Task: estimate the harmonic transition-state theory on optB88-vdW//rev-vdW-DF2 result for decomposition of adsorbed Mo(C6H6)2 to adsorbed Mo(C6H6) and adsorbed C6H6 on Mo(110) with 11.4 preadsorbed H atoms per nm² (1.75 nm² cell) (remark: the same calculation in rev-vdW-DF2 missed its lab check on clean surfaces' barriers; any barrier to entering the layer is left out; DFT didn't follow the whole path; may be too fast, as any rise to the separated fragments isn't counted).
Answer: log10 of the reaction probability per collision from the gas (300 °C, if the layer doesn't block it) -0.2

Task: estimate the harmonic transition-state theory on r2SCAN+rVV10//rev-vdW-DF2 result for the reaction Ru(acac)2(CO)2* → Ru(CH3C(O)CHC(CH2)O)(acac)(CO)2* + H* on Ru(0001) precovered with 5.0 H per nm² (1.59 nm² cell, acac: acetylacetonate) (remark: the same calculation in rev-vdW-DF2 missed its lab check on clean surfaces' barriers; the search may have missed a lower arrangement of the layer; any barrier to entering the layer is left out; may be too fast, as any rise to the separated fragments isn't counted).
Answer: log10 of the reaction probability per collision from the gas (300 °C, if the layer doesn't block it) 0.0